Simulation summary

scandium tantalum niobium oxide Sc2TaNbO8 [Immm] / DFT-PBEsol / bulk modulus K 201 GPa
palladium platinum germanide Pd3PtGe2 [C2/c], (001) slab, 7.6 Å thick film / DFT (r2SCAN) / mean density of states in a window of roughly ±0.2 eV centred on EF 0.365 states/eV per atom
nickel gallium arsenide Ni5GaAs [P4/mmm], point defect Co_As, on 1 of 4 sublattice sites / hybrid DFT (HSE06) (remark: doubtful) / ΔE_sub 2.7 eV
copper cadmium indium selenide Cu2CdIn2Se5 [Cm], (010) slab, 8.3 Å thick film / SevenNet-l3i5 (machine-learned potential) / γ_surf 0.3 J m-2
calcium tin telluride CaSn2Te3 [P-3m1], (11-20) slab, 8.9 Å thick film / HISS (remark: doubtful: it includes the strain energy of another functional's geometry) / γ_surf 0.3 J m-2
CrZnSF5 [P1], Al substituting for Zn (4-fold site), 1 in 4 / DFT (r2SCAN) / ΔE_sub -3.8 eV
Hf2Zr4CN5 [Pmmm] / rev-vdW-DF2 / mean density of states in a window of roughly ±0.4 eV centred on EF 0.306 states/eV per atom
In7P4As3 [Cm] / DFT (r2SCAN) / cell parameter a 18.47 Å / unit-cell edge length b 4.237 Å / unit-cell parameter c 10.38 Å / angle between the a and c axes of the conventional cell 112.0 degrees